Calculated properties

Cd4SSe2Te (space group Cm)
functional: r²SCAN
mean distance from the Cd site to its 4 nearest neighbours: 2.678 Å

monoclinic Cd2SeTe (space group No. 3)
functional: GGA-PBEsol
mean distance from the Cd site to its 4 nearest neighbours: 2.762 Å